Calculated properties

monoclinic MgGa2S2Se2 in C2, No. 5, (001) plane strained biaxially by +1.5% by DFT-PBEsol => volume 23.7 Å³ per atom
tetragonal Al3Ge2 in P4/mbm, No. 127 by DFT-PBE (remark: doubtful) => density of states within about 0.2 eV of the Fermi level 0.364 states/eV per atom
rhombohedral Li2HCl in R-3m, No. 166 by DFT-PBEsol => formation energy -1.07 eV per atom
trigonal In4TeSe2S in P3m1, No. 156 by DFT (LDA) => formation energy -0.47 eV per atom
rhombohedral AuAg2PdIn in R3m, No. 160 by DFT-PBEsol => calculated band gap 0.00 eV
B2 cobalt monoaluminide in Pm-3m, No. 221 by r²SCAN+rVV10 => density of states within about 0.2 eV of the Fermi level 0.355 states/eV per atom, mean Fermi velocity 3.300 10⁵ m/s
ordered SnS0.5Se0.5, 2D form by DFT-PBEsol => ionization energy 4.51 eV
cubic PbTi2SnO6 in Fm-3m, No. 225 by DFT (LDA) => hole mass (harmonic mean over directions) 0.384 m_e